Calculated properties

| compound | space group | theory | result |
|---|---|---|---|
| Ni(N2H4)3(NO3)2 | P-3c1 | r2SCAN+rVV10 | mean Bader basin volume (Ni) 9.3 Å³; mean Bader basin volume (O) 14.4 Å³; mean Bader basin volume (N) 9.6 Å³; mean Bader basin volume (H) 2.9 Å³ |
| Sr3Ga2HfO8 | P-3m1 | r²SCAN | mean Bader basin volume (Sr) 17.2 Å³; mean Bader basin volume (Ga) 8.7 Å³; mean Bader basin volume (Hf) 9.5 Å³; mean Bader basin volume (O) 15.2 Å³ |
| Ba8In8O19 | Cm | r²SCAN | mean Bader basin volume (Ba) 24.0 Å³; mean Bader basin volume (In) 15.2 Å³; mean Bader basin volume (O) 15.5 Å³ |
| tetragonal YZr$_4$Ir$_5$ intermetallic | P4/mmm, no. 123 | r²SCAN | mean Bader basin volume (Y) 14.8 Å³; mean Bader basin volume (Zr) 12.4 Å³; mean Bader basin volume (Ir) 23.9 Å³ |
| Y2RuGeSi | C2/m | r²SCAN | mean Bader basin volume (Y) 16.4 Å³; mean Bader basin volume (Ru) 22.2 Å³; mean Bader basin volume (Ge) 19.4 Å³; mean Bader basin volume (Si) 27.1 Å³ |
| tetragonal manganese iridium gallium boride (Mn$_2$Ir$_5$GaB$_2$) | P4/mbm, no. 127 | r²SCAN | mean Bader basin volume (Mn) 10.1 Å³; mean Bader basin volume (Ir) 17.1 Å³; mean Bader basin volume (Ga) 9.9 Å³; mean Bader basin volume (B) 5.9 Å³ |
| o-DyMnO$_3$ | - | r2SCAN+U | mean Bader basin volume (Dy) 12.9 Å³; mean Bader basin volume (Mn) 7.7 Å³; mean Bader basin volume (O) 12.0 Å³ |
| orthorhombic Li$_2$ZnGeO$_4$ | Pmn2$_1$, no. 31 | r²SCAN | mean Bader basin volume (Li) 3.0 Å³; mean Bader basin volume (Zn) 10.7 Å³; mean Bader basin volume (Ge) 7.8 Å³; mean Bader basin volume (O) 15.3 Å³ |